{"formula": "Mo3Ta4", "sg": "C2/m, no. 12", "case": "(001) biaxial strain, ε = +0.5%", "xc": "DFT (r2SCAN)", "D(E) averaged from about 0.2 eV below to about 0.2 eV above E_F [states/eV per atom]": 0.690, "strain energy [meV atom⁻¹]": 0.900, "avg. in-plane stress (+ = tension) [GPa]": 1.850}
{"formula": "HfCdO3", "sg": "R32, no. 155", "case": "R3 ordering, 12% unlike pairs", "xc": "DFT (r2SCAN)", "energy relative to the ordered R-3 structure [meV atom⁻¹]": 180.5}
{"formula": "MoVS3Se", "sg": "P3m1, no. 156", "xc": "r2SCAN+D3(BJ)", "net spin moment [μ_B/atom]": 0.16}
{"formula": "Nb3VAu2", "sg": "P-1", "xc": "PET-OMAD-S (machine-learned potential)", "polycrystalline transverse sound velocity [km s⁻¹]": 1.926, "Θ_D (elastic) [K]": 254.4}